Simulation summary

Within HSE06-D3(BJ)//r2SCAN+rVV10, the reaction PCl3(g) → PCl2* + Cl* (dissociative adsorption) at two neighbouring rebonded atoms at a step's foot (bare Si and bare Si) on otherwise H-saturated Si(001)(2×1) containing rebonded SB steps (4.73 nm² cell) (remark: not checked against measurements) is found to have a reactant adsorption energy (negative if bound) of -1.70 eV and a reaction energy relative to the separated reactants of -3.62 eV. The etch step (*O)SiF3 + H2(g) → *OH + SiHF3(g) (H2 breaking the last Si-O back bond; once the site has reacted with 2 HF) on α-cristobalite SiO2(101) with 4.9 single silanols per nm² (1.63 nm² cell) was studied in HSE06-D3(BJ)//r2SCAN+rVV10 (remark: not checked against measurements), where its E_ads of the reactant (negative if bound) equals -0.08 eV, its net energy change from isolated reactants to isolated products equals 1.11 eV, its energy of the adsorbed products relative to the separated reactants equals 0.88 eV and its desorption energy of the gas-phase product equals 0.23 eV.